Computed values

O elimination from cyclo[CH(O)CHCHCHCHCH]* to give C₆H₆* and O* on the (101̄5) facet of Ru by harmonic transition-state theory on optB88-vdW//rev-vdW-DF2 (remark: the same calculation in rev-vdW-DF2 missed its lab check on barriers) → log10 of the forward rate coefficient in s⁻¹ at 200 °C 8.7, log10 of the forward rate coefficient in s⁻¹ at 300 °C 9.5, log10 of the forward rate coefficient in s⁻¹ at 400 °C 10.1, 300 °C reverse rate constant per site at unit coverages, log10(k/s⁻¹) -3.9
MoO₂Br₂* dissociation to MoO₂Br* + Br* at the (111) surface of molybdenum by harmonic transition-state theory on optB88-vdW//rev-vdW-DF2 (remark: the same calculation in rev-vdW-DF2 missed its lab check on barriers; the barrier may be too low, as DFT didn't follow the whole path; it probably has a faster way to split) → log10 of the forward rate coefficient in s⁻¹ at 200 °C 11.8, log10 of the forward rate coefficient in s⁻¹ at 300 °C 11.9, log10 of the forward rate coefficient in s⁻¹ at 400 °C 12.0, 300 °C reverse rate constant per site at unit coverages, log10(k/s⁻¹) 6.0, log10 of the reactive sticking coefficient at 300 °C 0.0